Calculated properties

Q: What does r²SCAN+D3(BJ)-ATM give for the point defect Oᵢ× in TiZr₄HfSc₂ [P4/mmm, #123] (32-atom simulation cell)?
A: The electronic density of states near the Fermi level (within about 0.4 eV) is 1.258 states/eV per atom.

Q: What does r²SCAN give for Sc substituting for Ta (next to 12 Co, 3 Ta and 1 W) in Ta2WMoCo8 [P3m1] (1 in 6)?
A: The electronic density of states near the Fermi level (within about 0.4 eV) is 1.106 states/eV per atom, the spin polarization around the Fermi energy is -30.36 %, the total magnetization of the cell is 39.41 μB and the largest local magnetic moment (spin contribution) is 1.825 μB.

Q: What does PBEsol give for the point defect Sb_{Sn} in Sn₂Cu [Fm3̄m, #225] (site fraction 1/16) (remark: doubtful)?
A: The electronic density of states near the Fermi level (within about 0.4 eV) is 0.473 states/eV per atom.

Q: What does r²SCAN-L give for NiBa₂Si₃ [P6̄2m, #189]?
A: The electronic density of states near the Fermi level (within about 0.4 eV) is 0.364 states/eV per atom.

Task: estimate the HSE06 result for the point defect Cd_{Ga} in GaCo₂Zr₅ [I4/mcm, #140] (site fraction 1/4).
Answer: electronic density of states near the Fermi level (within about 0.4 eV) 0.747 states/eV per atom

Task: estimate the r²SCAN result for the point defect Nb_{Mo}× in Mo₈VNbSi₆ [C2, #5] (32-atom simulation cell).
Answer: electronic density of states near the Fermi level (within about 0.4 eV) 0.583 states/eV per atom

Task: estimate the HSE06 result for the point defect v_{Cr}× in AlCr₄Te₈ [F4̄3m, #216] (26-atom simulation cell).
Answer: electronic density of states near the Fermi level (within about 0.4 eV) 0.300 states/eV per atom, spin polarization around the Fermi energy 3.24 %, total magnetization of the cell 17.63 μB and largest local magnetic moment (spin contribution) 3.404 μB

Q: What does PBEsol give for the point defect v_{Rh}× (4-fold site) in Rh₆SrSbAs₃ [P6̄m2, #187] (33-atom simulation cell)?
A: The electronic density of states near the Fermi level (within about 0.4 eV) is 0.501 states/eV per atom.

Q: What does BEEF-vdW give for Hf4TiVN4 [Cm]?
A: The electronic density of states near the Fermi level (within about 0.4 eV) is 0.478 states/eV per atom.

Task: estimate the HSE06 result for PdRhY₂ [I4/mmm, #139].
Answer: electronic density of states near the Fermi level (within about 0.4 eV) 0.442 states/eV per atom

Q: What does HISS give for the point defect Pb_{Mg} (site 3 of 3) in Ir₄NbMg₃ [P4/mmm, #123] (site fraction 1/12)?
A: The electronic density of states near the Fermi level (within about 0.4 eV) is 0.133 states/eV per atom.

Q: What does mBEEF give for GaPdSr [P6̄2m, #189]?
A: The electronic density of states near the Fermi level (within about 0.4 eV) is 0.488 states/eV per atom.